Simulation summary

Within DFT (r2SCAN), layered hexagonal (held flat) ZnO with Se on 4.17% of the anion sites (stress-free, Zn48O46Se2 cell) (remark: not checked against measurements) is found to have a unit-cell parameter a of 3.435 Å and a lattice constant c of 4.596 Å.
layered hexagonal AlN alloyed with Ga and Lu (12.5% and 12.5% of the cation sublattice, respectively), flat layers imposed (zero external stress, random alloy modelled by one Al36Ga6Lu6N48 SQS) was studied in DFT (r2SCAN) (remark: not checked against measurements), where its unit-cell parameter a equals 3.377 Å and its lattice constant c equals 4.302 Å.
Within DFT (LDA), Ruddlesden-Popper Ca5Zr4O13 (stress-free, space group Cmc21, the ideal Ruddlesden-Popper cell's axes a ≤ b) (remark: this method missed its lab check) is found to have a cell parameter a of 3.973 Å, a unit-cell dimension b of 3.973 Å, a lattice parameter c of 35.284 Å and a V/f.u. of 278.29 Å^3.
Within DFT (r2SCAN), Re (P63/mmc) (remark: in r2SCAN the structure is unstable, or nearly so, even before it's strained) is found to have an a-axis lattice constant of 2.756 Å.
Within DFT (r2SCAN), (Ca, Hf)-codoped Al0.67Sc0.33N in the rocksalt structure (4.17% and 4.17% of cation sites, respectively) (zero external stress, random alloy modelled by one Al28Sc16Hf2Ca2N48 SQS) (remark: not checked against measurements) is found to have a unit-cell parameter a of 4.281 Å.
Within DFT (LDA), ZnO in the flat-layer P6_3/mmc-type hexagonal structure (planarity imposed), 8.33% of cation sites occupied by Be (Zn44Be4O48 SQS supercell, one configuration, coherent with wurtzite (0001) at +2% biaxial strain) (remark: not checked against measurements) is found to have a unit-cell parameter a of 3.204 Å and a lattice constant c of 4.706 Å.
Within r2SCAN+rVV10, perovskite BaTiO3 with 1 Sc for Ti and 1 interstitial H in 8 formula units (lowest arrangement found, stress-free, space group P1, pseudocubic axes a ≤ b ≤ c) (remark: not checked against measurements) is found to have a cell parameter a of 4.000 Å, a unit-cell dimension b of 4.035 Å, a lattice parameter c of 4.078 Å, a V/f.u. of 65.81 Å^3, a mean angle subtended at a shared anion by adjacent octahedral cations of 172.9 deg and a maximum deviation of the cell angles from 90° of 0.3 deg.
Within DFT-PBEsol, layered hexagonal AlN alloyed with Sr and Ti (25% and 25% of the cation sublattice, respectively), flat layers imposed (zero external stress, random alloy modelled by one Al24Sr12Ti12N48 SQS) (remark: not checked against measurements) is found to have a unit-cell parameter a of 3.573 Å and a lattice constant c of 4.516 Å.
Ruddlesden-Popper Sr4Ti3O10 with 4 Ba for Sr in 2 formula units (lowest arrangement found, stress-free, space group Fmm2, the ideal Ruddlesden-Popper cell's axes a ≤ b) was studied in DFT-PBEsol (remark: not checked against measurements), where its cell parameter a equals 3.946 Å, its unit-cell dimension b equals 3.946 Å, its lattice parameter c equals 28.289 Å, its V/f.u. equals 220.29 Å^3 and its mean angle subtended at a shared anion by adjacent octahedral cations equals 177.1 deg.
zb-Zn0.67Mg0.33O:Ga with Ga on 8.33% of cation sites and compensating cation vacancies on 4.17% (zero external stress, random alloy modelled by one Zn26Mg16Ga4O48 SQS) was studied in DFT-PBEsol (remark: not checked against measurements), where its unit-cell parameter a equals 4.552 Å.
Within r2SCAN+rVV10, wurtzite ZnO with Li on 8.33% of the cation sites and Y on 8.33% of the cation sites (stress-free, one quasi-random Zn40Li4Y4O48 cell) (remark: not checked against measurements) is found to have a unit-cell parameter a of 3.281 Å and a lattice constant c of 5.142 Å.
Within DFT (r2SCAN), layered hexagonal (held flat) AlN with Mg on 16.7% of the cation sites and Sn on 16.7% of the cation sites (stress-free, one quasi-random Al32Mg8Sn8N48 cell) (remark: not checked against measurements) is found to have a unit-cell parameter a of 3.400 Å and a lattice constant c of 4.333 Å.
perovskite-phase GdScO3 (epitaxial (110) film, 0% in-plane biaxial strain, P-1 symmetry, axes apc ≤ bpc) was studied in DFT-PBEsol (remark: not checked against measurements), where its cell parameter a equals 3.937 Å, its unit-cell dimension b equals 3.942 Å, its lattice parameter c equals 3.939 Å, its V/f.u. equals 61.09 Å^3, its mean angle subtended at a shared anion by adjacent octahedral cations equals 141.2 deg and its maximum deviation of the cell angles from 90° equals 1.5 deg.
Within DFT (LDA), zinc blende GaN with Mg on 12.5% of the cation sites and Sn on 12.5% of the cation sites (stress-free, one quasi-random Ga36Mg6Sn6N48 cell) (remark: not checked against measurements) is found to have a unit-cell parameter a of 4.535 Å.
zb-Zn0.67Mg0.33O:In with In on 4.17% of cation sites and compensating cation vacancies on 2.08% (zero external stress, random alloy modelled by one Zn29Mg16In2O48 SQS) was studied in DFT (LDA) (remark: not checked against measurements), where its unit-cell parameter a equals 4.519 Å.
cubic (B1) Zn0.67Mg0.33O with 8.33% Na on the cation sublattice and 4.17% compensating vacancies on the O sublattice (zero external stress, random alloy modelled by one Zn28Mg16Na4O46 SQS) was studied in DFT-PBEsol (remark: not checked against measurements), where its unit-cell parameter a equals 4.275 Å.